{"formula": "CaAlTcO₆ (calcium aluminum technetium oxide)", "sg": "F-43m", "xc": "r2SCAN, of the electrons alone, at long wavelengths", "refr. index": 2.616, "birefringence Δn": 0.000}